RbGeAs (space group P3m1) / PET-OMat-S (machine-learned potential) / bulk modulus: 30 GPa
CsAg2CeCl6 (space group R3) / PBEsol / bulk modulus: 28 GPa
GaRh₃ (space group P6₃/mmc) / HSE06 / bulk modulus: 244 GPa
BiTlNa₂Br₆ (space group R3) / PET-OMat-S (machine-learned potential) / bulk modulus: 15 GPa
TiPdGe (space group Pnma) / PET-OMAD-S (machine-learned potential) / bulk modulus: 157 GPa
KAgCdSeS (space group P-1) / PBEsol / bulk modulus: 20 GPa
Y₄La (space group I4/m) / PBEsol / bulk modulus: 39 GPa
SnNbTiC (space group P6₃mc) / PBEsol / bulk modulus: 167 GPa